Simulation summary

| Formula | Symmetry | Case | Method | Remark | Lowest optical phonon at the zone centre (negative if imaginary) [cm⁻¹] |
|---|---|---|---|---|---|
| HgMg4S2Se3 | R3m | sheared by +2.4% between the [11-20] and [0001] axes | GGA-PBEsol | - | 21.16 |
| CdZn2In2O6 | R3m | +3% biaxial strain in the (11-20) plane | HSE06 hybrid DFT | - | 46.71 |
| BaOsAsO6 | P312 | - | MACE-MPA-0 (machine-learned potential) | not the ground state | 77.30 |
| Ag4Au | Immm | - | MACE-MPA-0 (machine-learned potential) | - | 49.20 |